DFT results

In$_{2}$ZnTe$_{2}$ in P2$_{1}$/m | LDA | density of states within about 0.2 eV of the Fermi level: 0.336 states/eV per atom
MoPt$_{3}$Cu$_{2}$ in P4/mmm, +1% biaxial strain in the (001) plane | GGA-PBEsol | density of states within about 0.2 eV of the Fermi level: 0.615 states/eV per atom | energy relative to the unstrained cell: 2.155 meV/atom | mean in-plane stress, positive in tension: 2.470 GPa
CaTiPb2O6 in P4mm | MACE-MPA-0 (machine-learned potential) | lowest optical phonon at the zone centre (negative if imaginary): -48.07 cm⁻¹
Co$_{7}$Ag in P$\bar{6}$m2, +2.4% uniaxial strain along [11-20] | GGA-PBEsol | lattice constant a: 5.041 Å | lattice constant c: 4.020 Å | density: 9.609 g/cm³ | mean distance to the nearest neighbour: 2.444 Å | shortest distance from Ag to its first shell of neighbours: 2.514 Å | longest distance from Ag to its first shell of neighbours: 2.585 Å
AuCuAgSn in Ama2 | r²SCAN | density: 11.41 g/cm³ | mean distance to the nearest neighbour: 2.732 Å | lattice constant a: 4.427 Å | lattice constant b: 10.21 Å | lattice constant c: 6.270 Å | mean distance from the Ag site to its 12 nearest neighbours: 2.959 Å
BaRh$_{2}$Sn in P6$_{3}$/mmc, -3% biaxial strain in the (10-10) plane, other dimensions held | r²SCAN (remark: doubtful) | density of states within about 0.2 eV of the Fermi level: 0.457 states/eV per atom
NbPtAg$_{3}$Pd in C2/m | SevenNet-0 (machine-learned potential) | bulk modulus: 145 GPa
V2RuNi3 in P4/mmm | r²SCAN | elastic constant C33: 355.9 GPa | elastic constant C44: 147.1 GPa | Poisson's ratio (Hill average): 0.310 | longitudinal speed of sound in a polycrystal: 6.548 km/s | transverse speed of sound in a polycrystal: 3.437 km/s | elastic Debye temperature: 503.0 K